Calculated properties

[HSE06 hybrid DFT] (11̄00) GaN capped with SiO₂, N atom (bonded to 4 Ga at 1.94 to 1.96 Å; 6.2 Å into the GaN from the interface) in a stack (remark: one small model of the interface): intrinsic-atomic-orbital (IAO) charge of N (ground state) = -0.85 e